First-principles data

According to PBE+D3, MgSnP$_{2}$ [I$\bar{4}$2d] has an enthalpy of formation of -0.35 eV/atom.